{"formula": "rubidium aluminum hydride (Rb3Al2H9)", "sg": "P63/mmc", "xc": "DFT-r2SCAN", "ΔE_f [eV/atom]": -0.31}
{"formula": "Al4Sb3As", "sg": "P-43m", "xc": "r2SCAN+rVV10", "energy offset between the first and second valence bands [eV]": 0.00}
{"formula": "Li2TlHgF8", "sg": "I-4m2", "xc": "DFT-r2SCAN", "ΔE_hull [meV/atom]": 46, "cohesive energy of the solid [eV/atom]": 3.19, "density ρ [g/cm^3]": 5.96, "formation enthalpy with spin-orbit coupling [eV/atom]": -2.118}
{"formula": "intermetallic TaAu5", "sg": "C2/m", "xc": "DFT-r2SCAN", "hyperbolic bandwidth [eV]": 0.00, "average interband dielectric loss factor ε″ over the 800–2500 nm band": 44}